Simulation summary

compound & case & theory & remark & Bader charge of Hf (ground state) [e] & Bader charge of Hf (with the core hole, counting its charge) [e] \\
\hline
hydroxylated monoclinic HfO$_2$($\bar{1}$11) surface (2.3 terminal OH/nm², 2.3 bridging OH/nm²) & surface Hf atom (bonded to 6 O, and to O of the adsorbate; 1.7 Å below the adsorbate-free surface's top heavy atom) beside the adsorbed product of the step O-HfCl3* + H2O → O-HfCl2(OH)* + HCl (earlier: HfCl4 binds at O-H and loses Cl as HCl), adsorbed at a surface density of 0.76 × 10¹⁴ per cm² & r2SCAN on r2SCAN+rVV10 geometries & the product may have lower forms & 2.64 & 2.78 \\